compound & system & functional & remark & log10 of the uptake rate ratio of Ru(0001) to SiO$_{2}$ at 250 °C & log10 of the uptake rate ratio of Ru(0001) to SiO$_{2}$ at 400 °C & log10 of the uptake rate ratio of Ru(0001) to SiO$_{2}$ at 550 °C \\
\hline
bare Ru(0001) as against amorphous SiO$_{2}$ with 4.1 × 10¹⁴ OH/cm² & initial uptake of MoCl5 after the inhibitor butanal (100 Pa; a layer with a one-molecule gap in each cell wherever it stays), precursor partial pressure 10 Pa & transition-state theory on r2SCAN+rVV10 (no better than guessing on published processes) & this method missed its lab check on sticking probabilities; first steps on ideal surfaces, not a film's selectivity; one patch of a glass that a learned potential made; the slab has a lower form; this approach missed its lab check on selectivity; uptake on Ru(0001) may be too high; uptake on SiO2 may be too low & 1.0 & 1.8 & 2.2 \\